| formula | symmetry | theory | remark | electron effective mass [m_e] |
|---|---|---|---|---|
| cubic Rb$_3$SbSe$_4$ | I$\bar{4}$3m | vdW-DF2 | doubtful | 0.79 |
| GaVO4 | P2/c | OFR2 | - | 1.56 |
| GaAl4As2Sb3 | I-4m2 | vdW-DF-cx | doubtful | 0.19 |
| cubic ordered Mg$_{0.25}$Zn$_{0.75}$Se | P$\bar{4}$3m | hybrid DFT (HSE06) | - | 0.15 |